Simulation summary

Rb2PbSb2 (Ibam, no. 72) / DFT-r2SCAN / minimum optical phonon frequency ω_min at the Γ point (imaginary modes negative): 33.68 cm^-1
BeGaAlSe4 (I-4, no. 82), ε_biax = -1.6% in the (001) plane / PET-OMAD-S (machine-learned potential) / minimum optical phonon frequency ω_min at the Γ point (imaginary modes negative): 89.23 cm^-1
ordered AlP0.75As0.25 (P-4m2, no. 115), ε_biax = +2% in the (001) plane / DFT-HSE06 / minimum optical phonon frequency ω_min at the Γ point (imaginary modes negative): 105.1 cm^-1
HfTiCo2W2 (Imm2) / DFT-r2SCAN / minimum optical phonon frequency ω_min at the Γ point (imaginary modes negative): 62.13 cm^-1
Pd5Pt (P4/mmm) / HISS / minimum optical phonon frequency ω_min at the Γ point (imaginary modes negative): 60.31 cm^-1
ScHfN (P3m1, no. 156) / PET-OMAD-S (machine-learned potential) / minimum optical phonon frequency ω_min at the Γ point (imaginary modes negative): 186.0 cm^-1
Li3Zn (I4/mmm, no. 139) / optB88-vdW / minimum optical phonon frequency ω_min at the Γ point (imaginary modes negative): 173.9 cm^-1
TaAgGa2 (P4/mmm, no. 123) / DFT-HSE06 / minimum optical phonon frequency ω_min at the Γ point (imaginary modes negative): 98.03 cm^-1
BaSr5Si2O10 (Fmm2, no. 42), ε_biax = -2.4% in the (001) plane / DFT-PBEsol / minimum optical phonon frequency ω_min at the Γ point (imaginary modes negative): 45.26 cm^-1 / average electronic part of the relative permittivity: 3.626 / n∞ (orientational average): 1.904
InGaAl2N4 (I-42m, no. 121), +2.4% biaxial strain parallel to (001), zero out-of-plane strain / PET-OMat-S (machine-learned potential) / minimum optical phonon frequency ω_min at the Γ point (imaginary modes negative): 164.3 cm^-1
Ba2AuN (R3m, no. 160) / PET-OMAD-S (machine-learned potential) / minimum optical phonon frequency ω_min at the Γ point (imaginary modes negative): 53.04 cm^-1
Sr3ZnO (Pm-3m, no. 221) / DFT-r2SCAN / minimum optical phonon frequency ω_min at the Γ point (imaginary modes negative): 73.49 cm^-1